Computed values

Task: estimate the rev-vdW-DF2 result for VMoRu(101) (P4/nmm) (d$_{slab}$ = 11.5 Å).
Answer: density of states within about 0.2 eV of the Fermi energy 0.872 states/eV per atom

Q: What does DFT (PBEsol) give for Ti$_2$TaFe(110) (P4/mmm) (d$_{slab}$ = 12.6 Å)?
A: The density of states within about 0.2 eV of the Fermi energy is 0.835 states/eV per atom.

Task: estimate the N12 result for CaRuCuSi$_2$(100) (I-4m2) (d$_{slab}$ = 9.9 Å).
Answer: density of states within about 0.2 eV of the Fermi energy 0.531 states/eV per atom

Q: What does r2SCAN+D3(BJ)-ATM give for CsRu$_2$As$_2$ (I4/mmm)?
A: The density of states within about 0.2 eV of the Fermi energy is 0.630 states/eV per atom.

Q: What does DFT-LDA give for BaIr$_2$(001) (P4$_3$32) (d$_{slab}$ = 6.7 Å)?
A: The density of states within about 0.2 eV of the Fermi energy is 0.605 states/eV per atom.

Task: estimate the hybrid DFT (HSE06) result for Ti$_4$AuC$_2$As(11-20) (P-6m2) (d$_{slab}$ = 7.7 Å).
Answer: density of states within about 0.2 eV of the Fermi energy 0.380 states/eV per atom

Q: What does DFT (r2SCAN) give for Ta$_3$W$_3$Mo(11-20) (R3m) (d$_{slab}$ = 11.3 Å)?
A: The density of states within about 0.2 eV of the Fermi energy is 0.692 states/eV per atom.

Task: estimate the rev-vdW-DF2 result for PdNi$_2$Zn$_3$ (P4/mmm).
Answer: density of states within about 0.2 eV of the Fermi energy 0.332 states/eV per atom